Simulation summary

With DFT-r2SCAN, we obtain for Ca2Nb2O7 [P-1] a highest polar longitudinal frequency of 891 cm-1. Calculations on K3ReO2(CN)4 [P-1, no. 2] with DFT-r2SCAN yield a highest polar longitudinal frequency of 2167 cm-1. With DFT-r2SCAN, we obtain for Al2Ge2O7 [P2_1/c, no. 14] a highest polar longitudinal frequency of 1105 cm-1. With r2SCAN+U and HSE06, we obtain for Ca3Fe2TiO8 [P2_1, no. 4] a highest polar longitudinal frequency of 798 cm-1. Calculations on LiClO4·3H2O [P63mc] with r2SCAN and r2SCAN+rVV10 yield a highest polar longitudinal frequency of 3753 cm-1. With r2SCAN and r2SCAN+rVV10, we obtain for GaSiTe [R-3m, no. 166] a highest polar longitudinal frequency of 341 cm-1. With DFT-r2SCAN, we obtain for AgIr(SO4)2 [C2/m, no. 12] (remark: has imaginary modes) a highest polar longitudinal frequency of 1279 cm-1. With DFT-r2SCAN, we obtain for Ca5Ge2N6 [C2/c, no. 15] a highest polar longitudinal frequency of 811 cm-1. With DFT-r2SCAN, we obtain for Zn4P6N12Se [I-43m, no. 217] a highest polar longitudinal frequency of 1147 cm-1. Calculations on Ba3Te4O11 [P-1, no. 2] with DFT-r2SCAN yield a highest polar longitudinal frequency of 790 cm-1. With r2SCAN+U and HSE06, we obtain for FeV(PO4)2F2 [P-1, no. 2] a highest polar longitudinal frequency of 1251 cm-1. With r2SCAN+rVV10 and PBEsol+U, we obtain for Zn4MnTe5 [I-4, no. 82] a highest polar longitudinal frequency of 210 cm-1.